Simulation summary

TiIrCuZn in I-4m2 was studied in DFT-r2SCAN, where its electric field gradient Vzz at Ir equals -15.6 ×10²¹ V/m² and its quadrupole asymmetry parameter for iridium equals 0.00.
Within DFT-HSE06, a vanadium-on-tantalum substitution in B-Ta2O5 in #15 is found to have a (4+/2+) transition level above the valence band of 0.57 eV, a (4+/2+) transition level below the conduction band of 4.13 eV, a (2+/0) transition level above the valence band of 1.08 eV, a (2+/0) transition level below the conduction band of 3.62 eV, an acceptor ionization energy (0/1-) of 2.23 eV and a (0/1-) acceptor level below the conduction band of 2.47 eV.
Aluminum on the germanium site in Al2ZnGeN4 in #121 (chemical potential limit: equilibrium with host decomposition phases) was studied in r2SCAN with HSE06 band edges, where its defect formation energy at mid-gap equals 1.09 eV.
MnNi3 in P63/mmc was studied in r2SCAN+SOC, where its orbital moment of Mn for c-axis magnetisation equals 0.014 μB and its μ_orb of Mn (spins ∥ a) equals 0.013 μB.
Within DFT-r2SCAN, ZnCu2SiSe2S2 in #5 is found to have a square root of the per-axis mean-square displacement (MSD) of Cu at 298 K of 0.122 Å, a square root of the per-axis mean-square displacement (MSD) of Zn at 298 K of 0.108 Å, a square root of the per-axis mean-square displacement (MSD) of Si at 298 K of 0.083 Å, a square root of the per-axis mean-square displacement (MSD) of Se at 298 K of 0.090 Å and a square root of the per-axis mean-square displacement (MSD) of S at 298 K of 0.090 Å.
BeCu2SiSe4 in #121 was studied in DFT-r2SCAN (remark: signs depend on the cell's orientation), where its electro-optic coefficient r41 equals 0.31 pm/V and its electro-optic coefficient r63 equals 0.17 pm/V.
W on Hf's site in 1T-HfS2 in P-3m1 (in the growth that favours it most) was studied in r2SCAN+rVV10 with HSE06 band edges, where its defect formation energy ΔHD,q (q = +1, EF = EV) equals 1.03 eV.
CuSrBa2 in #63 was studied in r2SCAN+rVV10, where its electric field gradient Vzz at Ba equals 2.49 ×10²¹ V/m², its quadrupole asymmetry parameter for barium equals 0.17, its absolute value of the nuclear quadrupole coupling constant of barium equals 14.2 MHz, its frequency of the uppermost Ba NQR line equals 7.13 MHz, its electric field gradient Vzz at Sr equals 3.41 ×10²¹ V/m² and its quadrupole asymmetry parameter for strontium equals 0.48.
Within r2SCAN+SOC, RuMn2MgC in #123 is found to have an orbital moment of Mn for c-axis magnetisation of 0.012 μB and a μ_orb of Mn (spins ∥ a) of 0.026 μB.
Ca8Rh2Ir in Cm was studied in DFT-r2SCAN, where its electric field gradient Vzz at Ir equals -5.71 ×10²¹ V/m², its quadrupole asymmetry parameter for iridium equals 0.90, its absolute value of the nuclear quadrupole coupling constant of iridium equals 113 MHz and its frequency of the uppermost Ir NQR line equals 63.4 MHz.
Within DFT-r2SCAN, Sn3Ir2RhY3 in #189 is found to have an electric field gradient Vzz at Ir of 44.8 ×10²¹ V/m² and a quadrupole asymmetry parameter for iridium of 0.00.
Within r2SCAN+rVV10 with HSE06 band edges, the SrNb2O6(010)/BiOF(001) heterojunction (remark: this method missed its lab check) is found to have a hole barrier from SrNb2O6 into BiOF of 0.08 eV and an electron barrier from BiOF into SrNb2O6 of 0.50 eV.